Simulation summary

Hf2CrB2 (P4/mbm) / DFT-r2SCAN / atomic volume: 12.8 Å3/atom
Rb3SrCe2O6 (C2/m) / r2SCAN+U / atomic volume: 18.8 Å3/atom